Calculated properties

| crystal | system | functional | remark | result |
|---|---|---|---|---|
| beta-trisilicon tetranitride | C replacing N adjacent to C replacing Si (C$_\text{N}$–C$_\text{Si}$), charge +2, spin 1/2, on the N site with 3 Si at a mean 1.73 Å, about Cs symmetry, nucleus: Si with 3 N at 1.73 to 1.77 Å and 1 C at 1.95 Å, 1.95 Å from the atom with the most spin | PBEsol on HSE06 geometries | the isotropic part lacks core polarization | A$_{iso}$(²⁹Si) 37.8 MHz; ²⁹Si anisotropic hyperfine parameter b (with A∥ = a + 2b) 1.76 MHz |
| amorphous 4:1:1 indium-gallium-zinc oxide | O atom (bonded to 3 In and 1 Zn; 2.58 Å from the defect) at an O vacancy holding one H (charge -1; as H on metal; the missing O was bonded to 3 In and 1 Zn; nearest metals Zn at 1.6 Å, In at 2.1 Å, In at 2.2 Å, In at 3.6 Å and In at 3.7 Å) | r2SCAN meta-GGA | such values missed their lab check; a learned potential made the glass; it may ionize in a larger cell; metals trap two of the electrons, and in HSE06 such forms are almost never as stable as charge +1; includes a lasting rearrangement of the glass | electric quadrupole coupling constant C_Q of the O-17 nucleus 3.03 MHz; electric field gradient asymmetry parameter 0.66 |
| release of N,N'-dimethylacetamidinate from adsorbed Al(Me-amd)(CH$_3$) as Me-amd*, leaving Al(CH$_3$)*, on Al/Rh-terminated RhAl(110) | Me-amd: N,N'-dimethylacetamidinate | r2SCAN+rVV10//rev-vdW-DF2 | this method puts whole depositions too far uphill | reaction energy for separately adsorbed reactants and products 0.05 eV |
| shorted capacitor of wurtzite Al0.67Sc0.33N (0001) on Ti-ended TiN(111) and under Al(111) | 8 cation planes thick, ordered alloy with zigzag chains of the rarer cation, rock-salt TiN and fcc Al strained to fit the film, abrupt single-domain model, polarized toward the top interface, at the interface that the polarization points toward | r2SCAN+rVV10 | not checked against measurements; the bottom electrode is strained by up to 5.6% | areal density of Al(film)–Al(electrode) contacts 3.6 per nm²; minimum separation between Al atoms of the film and Al atoms of the electrode 2.73 Å; average length of contacts between film Al and electrode Al atoms 2.73 Å; number of contacts per unit area between film Sc and electrode Al atoms 10.9 per nm²; min. contact length (film Sc to electrode Al) 3.08 Å; ⟨d⟩ of Sc(film)–Al(electrode) contacts 3.10 Å |